First-principles data

## amorphous InGaZnO_x (In/Ga/Zn molar ratio 2/3/1), O atom (bonded to 2 In and 1 Ga; 3.00 Å from the defect) at interstitial H (charge +1; as a hydroxyl; nearest metals Ga at 2.4 Å, Zn at 2.8 Å, In at 2.8 Å, In at 3.4 Å and In at 3.5 Å)
LAK on r2SCAN geometries results
remark: such values missed their lab check; a learned potential made the glass
oxygen-17 quadrupolar coupling C_Q: -3.72 MHz

## gas-phase reaction Ge(hmds)2 + H2O → Ge(hmds)(OH) + SiMe3(NHSiMe3), hmds: bis(trimethylsilyl)amido
ωB97M-V//PBE0-D3(BJ) results
remark: not checked against measurements; the barrier from the reactants' complex may be much higher
one-step activation enthalpy at 298 K relative to the separated reactants: 12.7 kJ mol⁻¹
ΔG‡ (298 K, 1 bar), one step, relative to separated reactants: 62 kJ mol⁻¹
ΔG‡ (500 K, 1 bar), one step, relative to separated reactants: 96 kJ mol⁻¹
ΔG‡ (700 K, 1 bar), one step, relative to separated reactants: 129 kJ mol⁻¹

## the reaction Cu(hfac)(vtms)* → Cu(vtms)* + hfac* on Cu(111), hfac: hexafluoroacetylacetonate, vtms: vinyltrimethylsilane, SiC5H12
rev-vdW-DF2 results
Cu-O bond length in the transition state (breaking bond): 2.42 angstrom
TS imaginary mode frequency with a frozen slab (absolute value): 20 1/cm
transition-state net Bader charge of the adsorbate: -0.51 e
zero-point energy correction to the forward activation energy: -0.02 eV

## non-crystalline In-Zn oxide of metal composition In:Zn = 1:2, Zn atom (bonded to 3 O; to 4 O without the defect; 2.00 Å from the defect) at an O vacancy (charge 0; the missing O was bonded to 2 In and 3 Zn; nearest metals Zn at 2.0 Å, In at 2.0 Å, Zn at 2.1 Å, In at 2.2 Å and Zn at 2.5 Å)
HSE06 on r2SCAN geometries results
remark: such values missed their lab check; a learned potential made the glass; it may ionize in a larger cell
QCC C_Q for Zn-67: 17.3 MHz